First-principles data

optB88-vdW//rev-vdW-DF2 predicts that the reaction TiI₄(gas) + 6 SiHCl₃(gas) ⟶ TiSi₂(solid) + 4 SiCl₃I(gas) + 6 HCl(gas) (remark: this method missed its lab check, putting depositions too far uphill) has an electronic reaction energy of 5.66 eV, a reaction free energy with each gas at 1 bar (200 °C) of 3.88 eV, a reaction free energy with each gas at 1 bar (300 °C) of 3.53 eV and a reaction free energy with each gas at 1 bar (400 °C) of 3.18 eV.
r2SCAN+rVV10//rev-vdW-DF2 predicts that the reaction 3 HfCl4(g) + 9/2 (CH3)2NNH2(g) → Hf3N4(s) + 9/2 CH3NCH2(g) + 12 HCl(g) + 1/2 NH3(g) (remark: this method missed its lab check, putting depositions too far uphill) has an electronic reaction energy of 7.21 eV, a reaction free energy with each gas at 1 bar (200 °C) of -0.41 eV, a reaction free energy with each gas at 1 bar (300 °C) of -1.66 eV and a reaction free energy with each gas at 1 bar (400 °C) of -2.92 eV.
optB88-vdW//rev-vdW-DF2 gives the reaction Ru(dmpd)2(g) + 7/3 H2O(g) → Ru(s) + 11/6 Hdmpd(g) + 7/6 CO2(g) + 7/3 H2(g) (Hdmpd: 2,4-dimethyl-1,3-pentadiene, dmpd: 2,4-dimethylpentadienyl) (remark: this method missed its lab check, putting depositions too far uphill) an electronic reaction energy of -0.12 eV, a reaction free energy with each gas at 1 bar (200 °C) of -2.11 eV, a reaction free energy with each gas at 1 bar (300 °C) of -2.44 eV and a reaction free energy with each gas at 1 bar (400 °C) of -2.77 eV.
rev-vdW-DF2 predicts that the reaction 5/2 ZrBr4(g) + Si2Cl6(g) + 5 H2(g) → ZrSi2(s) + 3/2 ZrCl4(g) + 10 HBr(g) (remark: this method missed its lab check, putting depositions too far uphill) has an electronic reaction energy of 7.90 eV, a reaction free energy with each gas at 1 bar (200 °C) of 5.63 eV, a reaction free energy with each gas at 1 bar (300 °C) of 5.19 eV and a reaction free energy with each gas at 1 bar (400 °C) of 4.77 eV.
r2SCAN+rVV10//rev-vdW-DF2 gives the reaction Ni(acac)2(g) + SiH(CH3)3(g) → Ni(s) + SiH3OC(CH3)(CHC(CH3)(O))(g) + 7/2 C2H4(g) + CO2(g) (acac: acetylacetonate) (remark: this method missed its lab check, putting depositions too far uphill) an electronic reaction energy of 4.17 eV, a reaction free energy with each gas at 1 bar (200 °C) of 1.26 eV, a reaction free energy with each gas at 1 bar (300 °C) of 0.73 eV and a reaction free energy with each gas at 1 bar (400 °C) of 0.20 eV.
rev-vdW-DF2 predicts that the reaction Co(Me-amd)2(g) + 7 CH3CH(CH3)OH(g) → Co(s) + 7 CH3C(CH3)O(g) + 2 N2(g) + 8 CH4(g) (Me-amd: N,N'-dimethylacetamidinate) (remark: this method missed its lab check, putting depositions too far uphill) has an electronic reaction energy of -2.13 eV, a reaction free energy with each gas at 1 bar (200 °C) of -9.61 eV, a reaction free energy with each gas at 1 bar (300 °C) of -10.95 eV and a reaction free energy with each gas at 1 bar (400 °C) of -12.27 eV.
r2SCAN+rVV10//rev-vdW-DF2 predicts that the reaction 7 Al(CH3CH(CH2)CH3)3(g) + 2 Ni(acac)2(g) → Ni2Al3(s) + 4 Al(CH3CH(CH2)CH3)2(acac)(g) + 13 CH3C(CH2)CH3(g) + 13/2 H2(g) (acac: acetylacetonate) (remark: this method missed its lab check, putting depositions too far uphill) has an electronic reaction energy of -2.16 eV, a reaction free energy with each gas at 1 bar (200 °C) of -13.84 eV, a reaction free energy with each gas at 1 bar (300 °C) of -15.90 eV and a reaction free energy with each gas at 1 bar (400 °C) of -17.97 eV.
rev-vdW-DF2 gives the reaction of Mo(CH₂CHCHCH₂)₃ gas with 5 NH₃ gas to form solid molybdenum, 5 HCN(g) and 7 CH₄(g) (remark: this method missed its lab check, putting depositions too far uphill) an electronic reaction energy of 2.13 eV, a reaction free energy with each gas at 1 bar (200 °C) of -3.09 eV, a reaction free energy with each gas at 1 bar (300 °C) of -4.03 eV and a reaction free energy with each gas at 1 bar (400 °C) of -4.96 eV.
r2SCAN+rVV10//rev-vdW-DF2 predicts that the reaction Ni(CH2CHCH2)Cp(g) → Ni(s) + 11/2 C(s) + 5/2 CH4(g) (remark: this method missed its lab check, putting depositions too far uphill) has an electronic reaction energy of -4.53 eV, a reaction free energy with each gas at 1 bar (200 °C) of -5.25 eV, a reaction free energy with each gas at 1 bar (300 °C) of -5.39 eV and a reaction free energy with each gas at 1 bar (400 °C) of -5.52 eV.
r2SCAN+rVV10//rev-vdW-DF2 predicts that the reaction Cu(hfac)2(g) + 2 AlH3(N(CH3)3)(g) → Cu(s) + 2 AlH2(hfac)(g) + 2 N(CH3)3(g) + H2(g) (hfac: hexafluoroacetylacetonate) (remark: this method missed its lab check, putting depositions too far uphill) has an electronic reaction energy of -2.68 eV, a reaction free energy with each gas at 1 bar (200 °C) of -4.19 eV, a reaction free energy with each gas at 1 bar (300 °C) of -4.47 eV and a reaction free energy with each gas at 1 bar (400 °C) of -4.76 eV.
rev-vdW-DF2 gives the reaction NiCp(NO)(g) + 1/2 Si2H6(g) → NiSi(s) + 4/5 CpH(g) + CO(g) + 1/10 H2(g) + NH3(g) (remark: this method missed its lab check, putting depositions too far uphill) an electronic reaction energy of -2.90 eV, a reaction free energy with each gas at 1 bar (200 °C) of -3.71 eV, a reaction free energy with each gas at 1 bar (300 °C) of -3.91 eV and a reaction free energy with each gas at 1 bar (400 °C) of -4.10 eV.
RPBE//rev-vdW-DF2 gives the reaction 5 MoO2Br2(g) + 18 SiH3N(CH3)2(g) → Mo5Si3(s) + 18 HN(CH3)2(g) + 5 SiBr2(g) + 10 SiO(g) + 18 H2(g) (remark: this method missed its lab check, putting depositions too far uphill) an electronic reaction energy of 15.30 eV, a reaction free energy with each gas at 1 bar (200 °C) of -1.80 eV, a reaction free energy with each gas at 1 bar (300 °C) of -5.34 eV and a reaction free energy with each gas at 1 bar (400 °C) of -8.84 eV.
rev-vdW-DF2 predicts that the reaction W((CH3)3CN)2(N(CH3)2)2(g) + BH3(g) → W(s) + BH2N(CH3)2(g) + HN(CH3)2(g) + 3 C2H4(g) + 2 HCN(g) + 2 H2(g) (remark: this method missed its lab check, putting depositions too far uphill) has an electronic reaction energy of 5.48 eV, a reaction free energy with each gas at 1 bar (200 °C) of -0.21 eV, a reaction free energy with each gas at 1 bar (300 °C) of -1.25 eV and a reaction free energy with each gas at 1 bar (400 °C) of -2.28 eV.
rev-vdW-DF2 predicts that the reaction Ir(CH2CHCH2)(CO)3(g) + 17/4 O2(g) → Ir(s) + 3 CO2(g) + 3 CO(g) + 5/2 H2O(g) (remark: this method missed its lab check, putting depositions too far uphill) has an electronic reaction energy of -16.11 eV, a reaction free energy with each gas at 1 bar (200 °C) of -18.16 eV, a reaction free energy with each gas at 1 bar (300 °C) of -18.57 eV and a reaction free energy with each gas at 1 bar (400 °C) of -18.99 eV.
RPBE//rev-vdW-DF2 predicts that the reaction 2 Ti(C6H6)2(g) + 1/2 Si2Cl6(g) → TiSi(s) + TiCl3(g) + 2 C6H6(g) + 6 C2H2(g) (remark: this method missed its lab check, putting depositions too far uphill) has an electronic reaction energy of 10.01 eV, a reaction free energy with each gas at 1 bar (200 °C) of 4.16 eV, a reaction free energy with each gas at 1 bar (300 °C) of 3.05 eV and a reaction free energy with each gas at 1 bar (400 °C) of 1.94 eV.
optB88-vdW//rev-vdW-DF2 predicts that the reaction HfF₄(g) + 5 SiHCl₃(g) → HfSi(s) + 4 SiCl₃F(g) + H₂(g) + 3 HCl(g) (remark: this method missed its lab check, putting depositions too far uphill) has an electronic reaction energy of 2.49 eV, a reaction free energy with each gas at 1 bar (200 °C) of 1.52 eV, a reaction free energy with each gas at 1 bar (300 °C) of 1.33 eV and a reaction free energy with each gas at 1 bar (400 °C) of 1.14 eV.
r2SCAN+rVV10//rev-vdW-DF2 predicts that the reaction 2 Al(C2H5)3(g) + 1/3 Ru3(CO)12(g) → RuAl2(s) + 6 C2H4(g) + 4 CO(g) + 3 H2(g) (remark: this method missed its lab check, putting depositions too far uphill) has an electronic reaction energy of 7.10 eV, a reaction free energy with each gas at 1 bar (200 °C) of -0.71 eV, a reaction free energy with each gas at 1 bar (300 °C) of -2.11 eV and a reaction free energy with each gas at 1 bar (400 °C) of -3.49 eV.
optB88-vdW//rev-vdW-DF2 gives the reaction 5 Ti(N(CH3)2)2Cl2(g) + 11 Si2Cl6(g) → Ti5Si3(s) + 19 SiCl4(g) + 10 CH3NCH2(g) + 5 H2(g) (remark: this method missed its lab check, putting depositions too far uphill) an electronic reaction energy of 17.65 eV, a reaction free energy with each gas at 1 bar (200 °C) of 5.06 eV, a reaction free energy with each gas at 1 bar (300 °C) of 2.90 eV and a reaction free energy with each gas at 1 bar (400 °C) of 0.75 eV.
r2SCAN+rVV10//rev-vdW-DF2 predicts that the reaction 2 MoOCl4(g) + 2/3 Si3H8(g) → MoSi2(s) + MoO2Cl2(g) + 3 Cl2(g) + 8/3 H2(g) (remark: this method missed its lab check, putting depositions too far uphill) has an electronic reaction energy of 4.86 eV, a reaction free energy with each gas at 1 bar (200 °C) of 2.57 eV, a reaction free energy with each gas at 1 bar (300 °C) of 2.14 eV and a reaction free energy with each gas at 1 bar (400 °C) of 1.70 eV.
optB88-vdW//rev-vdW-DF2 predicts that the reaction 19 W(s) + W((CH3)3CN)2(N(CH3)2)2(g) → 4 W2N(s) + 12 WC(s) + 15 H2(g) (remark: this method missed its lab check, putting depositions too far uphill) has an electronic reaction energy of -2.78 eV, a reaction free energy with each gas at 1 bar (200 °C) of -13.46 eV, a reaction free energy with each gas at 1 bar (300 °C) of -14.96 eV and a reaction free energy with each gas at 1 bar (400 °C) of -16.47 eV.
r2SCAN+rVV10//rev-vdW-DF2 gives the reaction Ni(iPr-amd)2(g) + Al(C2H5)3(g) → NiAl(s) + 2 CH3CH(CH3)NC(CH3)NC(CH3)CH3(g) + 3 C2H4(g) + 5/2 H2(g) (iPr-amd: N,N'-diisopropylacetamidinate) (remark: this method missed its lab check, putting depositions too far uphill) an electronic reaction energy of 2.68 eV, a reaction free energy with each gas at 1 bar (200 °C) of -1.88 eV, a reaction free energy with each gas at 1 bar (300 °C) of -2.67 eV and a reaction free energy with each gas at 1 bar (400 °C) of -3.46 eV.
r2SCAN+rVV10//rev-vdW-DF2 predicts that the reaction Co(acac)3(g) + 4 SiH3Cl(g) → CoSi2(s) + 3 CH3CCH(g) + 2 SiCl2(g) + 6 CO(g) + 21/2 H2(g) (acac: acetylacetonate) (remark: this method missed its lab check, putting depositions too far uphill) has an electronic reaction energy of 18.37 eV, a reaction free energy with each gas at 1 bar (200 °C) of 5.10 eV, a reaction free energy with each gas at 1 bar (300 °C) of 2.74 eV and a reaction free energy with each gas at 1 bar (400 °C) of 0.38 eV.
r2SCAN+rVV10//rev-vdW-DF2 predicts that the reaction TiCpCl3(g) + 4/3 NH3(g) → TiN(s) + CpH(g) + 1/6 N2(g) + 3 HCl(g) (remark: this method missed its lab check, putting depositions too far uphill) has an electronic reaction energy of 2.45 eV, a reaction free energy with each gas at 1 bar (200 °C) of 1.01 eV, a reaction free energy with each gas at 1 bar (300 °C) of 0.78 eV and a reaction free energy with each gas at 1 bar (400 °C) of 0.56 eV.
rev-vdW-DF2 predicts that the reaction [CoCl2]2(g) + 8 SiHCl3(g) → Co2Si(s) + 7 SiCl4(g) + 4 H2(g) (remark: this method missed its lab check, putting depositions too far uphill) has an electronic reaction energy of -5.72 eV, a reaction free energy with each gas at 1 bar (200 °C) of -5.85 eV, a reaction free energy with each gas at 1 bar (300 °C) of -5.85 eV and a reaction free energy with each gas at 1 bar (400 °C) of -5.84 eV.